With DD-PBE0 on HSE06 geometries, we obtain for fluorine substituting for oxygen adjacent to niobium substituting for hafnium in monoclinic HfO2 (charge 0, spin 1, on the O site with 3 Hf at a mean 2.08 Å, about C1 symmetry, nucleus: O with 3 Hf at 2.12 to 2.22 Å and 1 Nb at 2.17 Å, 2.17 Å from the atom with the most spin) a ¹⁷O hyperfine coupling (Axx + Ayy + Azz)/3 of 2.19 MHz, a ¹⁷O anisotropic HFCC A_aniso (A∥ = A_iso + 2A_aniso) of 1.51 MHz, a nuclear quadrupole coupling constant of ¹⁷O of -1.32 MHz and a Voronoi spin population of the atom of 0.058 electrons.
Calculations on vanadium substituting for hafnium in zircon-type HfSiO4 (charge -2, spin 3/2, about C2v symmetry, nucleus: O with 1 Si at 1.59 Å and 1 Hf at 2.00 Å, 2.74 Å from the atom with the most spin, mean of 2 alike) with HSE06 yield a ¹⁷O hyperfine coupling (Axx + Ayy + Azz)/3 of -5.75 MHz, a ¹⁷O anisotropic HFCC A_aniso (A∥ = A_iso + 2A_aniso) of -0.95 MHz, a nuclear quadrupole coupling constant of ¹⁷O of -3.71 MHz, an EFG asymmetry (Vxx − Vyy)/Vzz of 0.24, a Voronoi spin population of the atom of 0.021 electrons and a spin-up minus spin-down s occupation in the atom's PAW sphere of 0.002 electrons.
With HSE06, we obtain for tantalum substituting for aluminum in alpha-Al2O3 (space group R-3c) (charge +1, spin 1/2, about C1 symmetry, nucleus: O with 3 Al at 1.86 to 2.04 Å and 1 Ta at 2.09 Å, 2.09 Å from the atom with the most spin) a ¹⁷O hyperfine coupling (Axx + Ayy + Azz)/3 of -4.43 MHz, a ¹⁷O anisotropic HFCC A_aniso (A∥ = A_iso + 2A_aniso) of -4.92 MHz, a nuclear quadrupole coupling constant of ¹⁷O of 2.78 MHz, an EFG asymmetry (Vxx − Vyy)/Vzz of 0.50, a Voronoi spin population of the atom of 0.044 electrons and a p contribution to the site's PAW-sphere spin magnetisation of 0.012 electrons.
With r2SCAN on HSE06 geometries, we obtain for silver substituting for zinc adjacent to a lithium interstitial defect in ZnO (charge +1, spin 1/2, about Cs symmetry, nucleus: O with 4 Zn at 1.94 to 1.98 Å, 4.55 Å from the atom with the most spin) (remark: in a test radical the isotropic part was over 25% off the all-electron value) a ¹⁷O hyperfine coupling (Axx + Ayy + Azz)/3 of -2.83 MHz and a ¹⁷O anisotropic HFCC A_aniso (A∥ = A_iso + 2A_aniso) of -2.79 MHz.
Calculations on oxygen substituting for phosphorus adjacent to zinc substituting for gallium in GaP (charge -1, spin 1/2, about Cs symmetry, nucleus: O with 2 Ga at 1.94 Å and 1 Zn at 2.12 Å, part of the defect, 2.75 Å from the atom with the most spin) with PBEsol on HSE06 geometries (remark: this charge is never the stable one) yield a ¹⁷O hyperfine coupling (Axx + Ayy + Azz)/3 of -180 MHz, a ¹⁷O anisotropic HFCC A_aniso (A∥ = A_iso + 2A_aniso) of -7.28 MHz, a nuclear quadrupole coupling constant of ¹⁷O of 4.72 MHz and a Voronoi spin population of the atom of 0.100 electrons.
With PBEsol on HSE06 geometries, we obtain for lanthanum substituting for zirconium adjacent to a vacant oxygen site in HfZrO4 (space group Pc) (polar orthorhombic phase, Hf and Zr in alternate (001) planes, charge 0, spin 1/2, on the O site with 1 Hf and 2 Zr at a mean 2.11 Å, about C1 symmetry, nucleus: O with 2 Zr at 2.13 to 2.27 Å and 2 Hf at 2.14 to 2.17 Å, 2.17 Å from the atom with the most spin) a ¹⁷O hyperfine coupling (Axx + Ayy + Azz)/3 of -10.4 MHz, a ¹⁷O anisotropic HFCC A_aniso (A∥ = A_iso + 2A_aniso) of -1.07 MHz, a nuclear quadrupole coupling constant of ¹⁷O of -1.45 MHz and a Voronoi spin population of the atom of 0.009 electrons.
Calculations on Ca on Sn's site in rutile SnO2 (space group P42/mnm) (charge +1, spin 3/2, about Cs symmetry, nucleus: O with 2 Sn at 2.13 to 2.14 Å and 1 Ca at 2.32 Å, with the most spin, mean of 3 alike) with r2SCAN on HSE06 geometries (remark: the ground state is unsure; in a test radical the isotropic part was over 25% off the all-electron value) yield a ¹⁷O hyperfine coupling (Axx + Ayy + Azz)/3 of -28.6 MHz and a ¹⁷O anisotropic HFCC A_aniso (A∥ = A_iso + 2A_aniso) of -36.8 MHz.
With DD-PBE0 on HSE06 geometries, we obtain for N on O's site next to N on O's site in ZrSiO4 (space group I41/amd) (charge -1, spin 1/2, about C1 symmetry, nucleus: O with 1 Si at 1.62 Å and 2 Zr at 2.21 to 2.24 Å, 2.87 Å from the atom with the most spin) (remark: this charge is never the stable one) a ¹⁷O hyperfine coupling (Axx + Ayy + Azz)/3 of -8.11 MHz, a ¹⁷O anisotropic HFCC A_aniso (A∥ = A_iso + 2A_aniso) of -2.70 MHz and a Voronoi spin population of the atom of 0.015 electrons.
With r2SCAN on HSE06 geometries, we obtain for carbon substituting for oxygen adjacent to chlorine substituting for oxygen in monoclinic ZrO2 (charge 0, spin 1/2, on the O site with 4 Zr at a mean 2.21 Å and the O site with 3 Zr at a mean 2.09 Å, about C1 symmetry, nucleus: O with 3 Zr at 2.04 to 2.18 Å, 4.27 Å from the atom with the most spin) (remark: this charge is never the stable one; in a test radical the isotropic part was over 25% off the all-electron value) a ¹⁷O hyperfine coupling (Axx + Ayy + Azz)/3 of -5.49 MHz and a ¹⁷O anisotropic HFCC A_aniso (A∥ = A_iso + 2A_aniso) of -2.62 MHz.
With r2SCAN on HSE06 geometries, we obtain for Mg on Ga's site next to Mg on Ga's site in beta-Ga2O3 (space group C2/m) (charge 0, spin 1, on the Ga site with 4 O at a mean 1.84 Å and the Ga site with 6 O at a mean 2.00 Å, about C1 symmetry, nucleus: O with 3 Ga at 1.86 to 2.00 Å, 2.48 Å from the atom with the most spin) (remark: in a test radical the isotropic part was over 25% off the all-electron value) a ¹⁷O hyperfine coupling (Axx + Ayy + Azz)/3 of -21.0 MHz and a ¹⁷O anisotropic HFCC A_aniso (A∥ = A_iso + 2A_aniso) of -15.1 MHz.
Calculations on osmium substituting for titanium in tetragonal SrTiO3 (space group I4/mcm) (charge 0, spin 1, about C1 symmetry, nucleus: O with 1 Os at 1.93 Å, 1 Ti at 2.04 Å and 2 Sr at 2.68 Å, 1.93 Å from the atom with the most spin) with r2SCAN on HSE06 geometries (remark: some of the distortion may be the host's own; in a test radical the isotropic part was over 25% off the all-electron value) yield a ¹⁷O hyperfine coupling (Axx + Ayy + Azz)/3 of -10.6 MHz and a ¹⁷O anisotropic HFCC A_aniso (A∥ = A_iso + 2A_aniso) of 6.51 MHz.
Calculations on B on Si's site next to interstitial Na in alpha-quartz SiO2 (space group P3221) (charge -1, spin 1/2, about C1 symmetry, nucleus: O with 2 Si at 1.61 to 1.71 Å, 1.71 Å from the atom with the most spin) with HSE06 (remark: this charge is never the stable one) yield a ¹⁷O hyperfine coupling (Axx + Ayy + Azz)/3 of -119 MHz, a ¹⁷O anisotropic HFCC A_aniso (A∥ = A_iso + 2A_aniso) of -22.8 MHz, a nuclear quadrupole coupling constant of ¹⁷O of -3.79 MHz, an EFG asymmetry (Vxx − Vyy)/Vzz of 0.84, a Voronoi spin population of the atom of 0.148 electrons and a spin-up minus spin-down s occupation in the atom's PAW sphere of 0.013 electrons.